First-principles data

Q: What does r2SCAN give for the N_O defect in a-Ga-Zn-O (Ga/Zn = 2/1) (charge 0, with N bonded to Ga at 1.86 Å, Ga at 1.91 Å, Zn at 1.92 Å) (remark: a learned potential made the glass)?
A: The net Bader charge of that nitrogen atom is -1.20 e.

Task: estimate the r2SCAN result for N on O's site in amorphous In-Ga-Zn oxide (In:Ga:Zn = 2:2:1) (at an O site originally bonded to In at 2.12 Å, Zn at 2.13 Å, In at 2.19 Å, In at 2.25 Å) (remark: a learned potential made the glass; not checked against measurements, and a related check on crystals missed; a single hole may be bound too weakly; one site in one model).
Answer: charge-state transition level (+/0) under the CBM 0.47 eV, charge-state transition level (0/-) under the CBM 0.85 eV, charge-state transition level (+/0) referenced to the VBM 0.80 eV and charge-state transition level (0/-) referenced to the VBM 0.43 eV

Task: estimate the r²SCAN on r²SCAN+rVV10 geometries result for an N atom (in H9NSi3; bonded to 3 Si, and to Mg of the surface) of reacted trisilylamine (rearranged) on bare MgO (100) substrate (coverage 0.71 per nm²) (remark: other products may be lower).
Answer: ground-state partial charge on N from Bader analysis -2.30 e, net Bader charge of the core-ionized nitrogen atom, core-hole charge included -1.73 e and adsorbate's uptake of Bader electrons in response to core ionisation (overstates the charge transfer) 0.17

Task: estimate the r²SCAN+rVV10 with PBEsol's Born charges and ε∞ result for a (100) superlattice of rutile TiO2 and SnO2 (2 and 1 cation planes in turn, stress-free, space group Pnn2, the ideal rutile cell's axes, single domain at 0 K and fixed strain) (remark: this method missed its lab check; the rutile cell can't hold a distortion that may lower it; functionals disagree on how polar it is; the cell is polar, so this may be a frozen ferroelectric's response; undoped rutile TiO2 comes out much too soft).
Answer: Tr(ε_static)/3 89.5, ε_⊥(ω = 0) normal to the layers 30.6, a-axis static dielectric constant 30.6, static dielectric constant along b 40.9 and c-axis static κ 197

Q: What does CCSD(T)//ωB97X-D3(BJ) give for the gas-phase dissociative electron attachment e⁻ + InHI2 → InHI + I⁻ (remark: not checked against measurements)?
A: The 0 K thermochemical limit for the reaction is -0.17 eV.

Q: What does PBEsol on rescaled r²SCAN geometries give for a freestanding 2.98 nm thick membrane with (100) surface orientation, made of Ta (Im-3m) (18 atomic layers) (remark: this method missed its lab check on elements' work functions)?
A: The WF is 3.90 eV.

Q: What does scalar-relativistic ωB97M-V give for a pair of neutral Si and Sr atoms in vacuum (lowest electronic state found, relative to the separate atoms) (remark: not checked against measurements)?
A: The potential energy of interaction with the atoms 1.8 Å apart is 5.064 eV, the potential energy of interaction with the atoms 2 Å apart is 2.379 eV, the potential energy of interaction with the atoms 2.2 Å apart is 1.024 eV, the potential energy of interaction with the atoms 2.4 Å apart is -0.137 eV and the potential energy of interaction with the atoms 2.6 Å apart is -0.883 eV.

Task: estimate the r²SCAN on HSE06 geometries result for the H-Ga pair (H_i–Ga_Si) in alpha-quartz SiO2 (P3221) (charge +1, spin 1/2, about C1 symmetry, nucleus: O with 1 Si at 1.60 Å and 1 Ga at 1.74 Å, 3.01 Å from the atom with the most spin) (remark: HSE06, which gave the structure, may spread the hole too far).
Answer: ¹⁷O C_Q -5.15 MHz and Voronoi spin population of the atom 0.086 electrons

Q: What does LDA give for wurtzite GaN doped with 2.08% B on the cation sites (stress-free, one quasi-random Ga47BN48 cell) (remark: the same calculation in HSE06 missed its lab check)?
A: The theoretical band gap E_g (counting any defect levels) is 2.2 eV.

Task: estimate the r²SCAN+rVV10 result for a 5-atom Cu cluster on the bare GaN(10-10) surface (lowest heaped or upright form).
Answer: r_min(Cu-Cu) within the cluster 2.30 Å, closest contact with a surface N atom 1.88 Å, Q_Bader of the cluster 0.53 e, cluster net spin magnetic moment from Hirshfeld analysis 0.4 Bohr magnetons and E_adh (vs. isolated cluster at its as-adsorbed geometry, positive if bound) 7.82 eV

Task: estimate the r2SCAN result for a freestanding 1.43 nm thick membrane with (100) surface orientation, made of Cu (Fm-3m) (8 atomic layers, 300 K, current along [011]) (remark: not checked against measurements).
Answer: conductance per unit width in the ballistic limit (Fermi energy shifted by -0.2 eV) 20.3 G₀/nm, conductance per unit width in the ballistic limit (Fermi energy shifted by -0.1 eV) 20.6 G₀/nm, conductance per unit width in the ballistic limit (Fermi energy shifted by +0.1 eV) 21.3 G₀/nm and conductance per unit width in the ballistic limit (Fermi energy shifted by +0.2 eV) 21.6 G₀/nm

Task: estimate the HISS result for Sc substituting for Hf (Sc_Hf) in m-HfO2 (net spin 2 μB at charge +1 and 1 μB at charge 0) (remark: the same atoms are lower as another defect; such values missed their lab check).
Answer: vertical luminescence energy for conduction-band electron capture, initial defect charge +1 4.32 eV

Task: estimate the r2SCAN result for near-interface oxygen vacancy in a-Al2O3/a-SiO2 (1.2 Å into the amorphous Al2O3 from interface 1, total charge +1, reaction: H in the O vacancy → the vacancy + H on a nearby anion) (remark: one path at one site in one model; an end point may not be fully relaxed; may include a change elsewhere in the stack; not checked against measurements).
Answer: E_a (forward) 2.45 eV, E_TS − E_FS 0.76 eV and energy of reaction (final minus initial state) 1.68 eV

Task: estimate the RPBE on rescaled rev-vdW-DF2 geometries result for substitutional Cl on one Si site 4.6 Å below the Si-terminated NiSi2(111) surface (remark: the same calculation in rev-vdW-DF2 missed its lab check on pure metals).
Answer: substitution energy ΔE_sub (Cl source: HCl gas minus 0.5 H2, Si sink: solid Si) 3.46 eV

Q: What does r²SCAN+rVV10 give for host In-O bond close to the interface of an amorphous HfO2 film on amorphous InGaZn4O7 (0.7 Å into the amorphous InGaZn4O7 from interface 2, total charge 0, reaction: among the atoms of In-O + H2O, a step that breaks Zn-O, O-Hf, Hf-O, Hf-O and O-H and forms In-O, Zn-O, Hf-O and O-H) (remark: one path at one site in one model; not checked against measurements)?
A: The IS energy referenced to the separated reactants, neutral site and gas-phase H2O is -0.69 eV and the ΔE_FS vs. neutral site + H2O(g) is -0.68 eV.

Q: What does r²SCAN+rVV10 give for SrTiO3 (perovskite, 8 f.u. cell, 2 La in place of Sr, 2 Sc in place of Ti) (one quasi-random cell, stress-free, space group Cc) (remark: not checked against measurements)?
A: The average La–ligand bond length is 2.627 Å, the minimum bond length around La is 2.445 Å, the effective CN of La atoms is 9.4, the maximum La displacement from the ideal position is 0.17 Å, the average Sr–ligand bond length is 2.719 Å and the minimum bond length around Sr is 2.467 Å.

Q: What does r²SCAN+rVV10 give for an AsGaIn≡As• centre near the interface of Al2O3 on As-terminated In0.5Ga0.5As(001) (1.3 Å into the In0.5Ga0.5As from interface 1, the upper As-terminated (001) face of In0.5Ga0.5As against Al2O3, total charge 0, reaction: As• + HF → As-F + H) (remark: one path at one site in one model; the released atom ends up bonded, not free; an end point may not be fully relaxed; may include a change elsewhere in the stack; more than one step, with one saddle converged; the path dips below its start; not checked against measurements)?
A: The E_a (forward) is 1.24 eV.

Task: estimate the PBEsol result for a single Mo adatom at a close-packed step, with Ti in every second site of its edge, of Mo(110) (remark: the adatom is metastable, as it's lower once it enters or rearranges the surface; the added element's arrangement is assumed).
Answer: energy at the lower step edge relative to the terrace -0.813 eV

Q: What does r²SCAN-D4//ωB97X-D3(BJ) give for the gas-phase dissociative electron attachment e⁻ + SiMe3Cl → SiMe3⁻ + Cl (remark: not checked against measurements)?
A: The 0 K thermochemical limit for the reaction is 4.26 eV.

Q: What does LAK ΔSCF on r²SCAN geometries give for an In atom (neighbours O at 2.10, 2.14, 2.20 and 2.28 Å; H at 1.81 Å; nearest metal Zn at 2.92 Å; 1.81 Å from the defect) at interstitial H (charge -1; as H on metal; nearest metals In at 1.8 Å, Ga at 1.9 Å, In at 2.8 Å, In at 3.0 Å and In at 3.2 Å) in amorphous In-Ga-Zn-O (In:Ga:Zn = 3:1:1) (remark: not checked against measurements; a learned potential made the glass; usually not the lowest form at this charge; without the cell's charged background, about 0.2 eV higher per unit of positive charge)?
A: The ΔE_B(In 3d) with respect to the pristine-film In average is -0.21 eV.

Task: estimate the optB88-vdW//r²SCAN+rVV10 result for the reaction Hf(NEtMe)4 → Hf(NEtMe)3* + NEtMe* (Hf(NEtMe)4 = tetrakis(ethylmethylamido)hafnium) at a full inhibitor layer of acetic acid (bound by AcOH → C2H3O2* + ½ H2; 7.4 per nm²) on bare W(110) slab (1.48 nm² cell) (remark: not checked against measurements; a surface atom is drawn up, over an unknown barrier; from a constrained structure, not a true saddle; the inhibitors move aside, over an unknown barrier).
Answer: E_TS relative to the separated reactants 6.25 eV, activation barrier from the adsorbed state 7.15 eV and inhibitor-induced shift in transition-state energy (inhibited minus uninhibited surface, each at its best site) 8.93 eV

Q: What does RPBE//rev-vdW-DF2 give for decomposition of adsorbed (CH3)3CNH to adsorbed CH3C(CH3)NH and adsorbed CH3 on N/Ti-terminated TiN(100) (remark: not checked against measurements)?
A: The energy change of the surface reaction, each species adsorbed on its own is 0.56 eV.

Q: What does HSE06 on r²SCAN geometries give for an In atom (bonded to 6 O; 2.72 Å from the defect) at an O vacancy holding one H (charge +1; as H on metal; the missing O was bonded to 3 In and 1 Ga; nearest metals In at 2.2 Å, Ga at 2.3 Å, In at 2.3 Å, In at 2.7 Å and Ga at 3.6 Å) in amorphous InGaZnO4 (remark: such values missed their lab check, which had only other elements; a learned potential made the glass)?
A: The ¹¹⁵In nuclear quadrupole coupling constant (C_Q) is 234 MHz.

Task: estimate the r²SCAN-D4//ωB97X-D3(BJ) result for the gas-phase dissociation PhOMe → OPh + CH3 (parent molecule: anisole) (remark: not checked against measurements).
Answer: D_0 2.41 eV

Q: What does PBE0-D3(BJ)/SMD//B3LYP-D4 give for aqueous-phase Si–O bond scission by HF + H3O⁺ in the SiO2 model cluster Si(OSiH3)3-OSiH3 (3 further explicit waters, etchant at 1 mol/L, its parts already together, associative path) (remark: this method missed its lab check)?
A: The relative Gibbs energy of the pre-reactive complex (25 °C, separated reactants as zero) is 36.3 kJ/mol, the Gibbs free energy of the first transition state (Si-F bond formation and 2 H transfers) relative to the separated reactants at 25 °C is 82.4 kJ/mol, the ΔG of the first intermediate (adduct) vs. separated reactants at 25 °C is 77.0 kJ/mol, the ΔG of the second intermediate vs. separated reactants (adduct, 25 °C) is 65.9 kJ/mol and the ΔG(separated reactants → product complex) at 25 °C is 31.1 kJ/mol.

Q: What does transition-state theory on r²SCAN+rVV10 give for the reaction HfI4 → HfI3* + I* on bare Ru(0001) (1.01 nm² cell, gas at 10 Pa) (remark: this method missed its lab check on sticking probabilities; other bonds change too)?
A: The Arrhenius activation energy at 250 °C, relative to the adsorbed state is 0.09 eV, the log₁₀ of the Arrhenius prefactor for the surface reaction starting from the adsorbed state, in s⁻¹, at 250 °C is 12.1, the log k (base 10, k in s⁻¹) for the surface reaction from the adsorbed state at 250 °C is 11.3, the decadic logarithm of the reverse reaction rate constant, k in s⁻¹, at 250 °C is 10.9 and the log₁₀ of the forward reaction rate per surface site (s⁻¹) at 250 °C, back reaction ignored is 3.9.

Task: estimate the RPBE//rev-vdW-DF2 result for AlCl2* → AlCl* + Cl* on Co(0001).
Answer: activation barrier relative to the adsorbed reactant 0.08 eV

Task: estimate the r²SCAN-D4//ωB97X-D3(BJ) result for the dissociative (e,2e) ionization of gas-phase W(NH3) to W⁺ and neutral NH3 (remark: not checked against measurements).
Answer: 0 K thermochemical limit for the reaction 8.54 eV

Q: What does optB88-vdW//rev-vdW-DF2 give for CO2 on the mixed hafnium/nitrogen-terminated HfN (100) surface (remark: the same calculation in rev-vdW-DF2 missed its lab check on binding energies; the program warned about an electronic state)?
A: The adsorption Gibbs free energy ΔG_ads(T, p) at T = 200 °C and p = 10 Pa, harmonic approximation is -0.67 eV, the adsorption Gibbs free energy ΔG_ads(T, p) at T = 300 °C and p = 10 Pa, harmonic approximation is -0.43 eV and the adsorption Gibbs free energy ΔG_ads(T, p) at T = 400 °C and p = 10 Pa, harmonic approximation is -0.20 eV.

Q: What does RPBE//r²SCAN+rVV10 give for the etch step PF3(g) → F (on 3 Sr and 1 Ti) + PF2 (on 1 O and 2 Sr) (PF3 breaking its P-F bond) on bare (001) face of tetragonal-phase SrTiO3, terminated by a SrO plane (1.21 nm² cell) (remark: not checked against measurements)?
A: The ΔE from the separated reactants to the product is -2.54 eV.

Task: estimate the rev-vdW-DF2 result for the Al(CH3)2* + TiI4* → Al(CH3)2I* + TiI3* step on the (110) surface of Al3Ti with Al termination (remark: this method puts whole depositions too far uphill; an adsorbate has partly split).
Answer: energy change of the surface reaction, each species adsorbed on its own -0.03 eV

Q: What does ωB97M-V//ωB97X-D3(BJ) give for gaseous RhI(CO)3 (name: tricarbonyliodorhodium)?
A: The multiplicity of the electronic ground state is 1.